Calculated properties

bare Ru(0001), reaction [C4H9O3Si]H* + RuO4 → [C4H9O3Si]RuO3(OH)* at a full inhibitor layer of butyltrihydroxysilane (bound by Si(nBu)(OH)3 → SiC4H11O3* + ½ H2; 5.1 per nm²), less one molecule per cell,, 1.57 nm² cell by optB88-vdW//r2SCAN+rVV10 (remark: not checked against measurements; other bonds change too; the reference layer relaxed to a lower form) -> energy change of reaction from isolated reactants to adsorbed products -4.04 eV
clean NiSi(010) (Pnma setting, b the shortest axis), MoO2Cl2 adsorbed on a full inhibitor layer of aniline (bound by aniline → C6H6N* + H*; 2.7 per nm²), simulation cell cross-section 1.13 nm² by transition-state theory on rev-vdW-DF2//r2SCAN+rVV10 (remark: not checked against measurements; the slab has a lower form; with estimated vibrations) -> Arrhenius E_des for intact molecular desorption at 400 °C 2.43 eV, log10 of the rate coefficient for molecular desorption in s⁻¹ at 250 °C -5.2, log10 of the rate coefficient for molecular desorption in s⁻¹ at 400 °C 0.1, log10 of the rate coefficient for molecular desorption in s⁻¹ at 550 °C 3.4
amorphous MoO3 with 4.1 × 10¹⁴ OH/cm² (model of Mo native oxide), reaction O-H* + Ru(EtCp)2 → O-Ru(EtCp)* + EtCpH (Ru(EtCp)2 = bis(ethylcyclopentadienyl)ruthenium) at a full inhibitor layer of pyridine (bound by pyridine → C5H4N* + H*; 2.0 per nm²), less one molecule per cell,, simulation cell cross-section 1.46 nm² by HSE06-D3(BJ)//r2SCAN+rVV10 (remark: not checked against measurements; a structure isn't fully relaxed; one patch of a glass that a learned potential made) -> energy change of reaction from isolated reactants to adsorbed products 0.58 eV
dried non-crystalline SiO2 featuring exposed, strained Si sites and free OH groups at an areal density of 1.4 nm⁻², reaction O-H* + RuCp2 → O-Ru(C5H5)* + CpH (RuCp2 = bis(cyclopentadienyl)ruthenium), simulation cell cross-section 1.45 nm² by HSE06-D3(BJ)//r2SCAN+rVV10 (remark: r2SCAN+rVV10 missed its lab check on barriers; one patch of a glass that a learned potential made; the slab has a lower form) -> reaction barrier from the adsorbed state 2.17 eV, apparent activation energy relative to the separated reactants 1.28 eV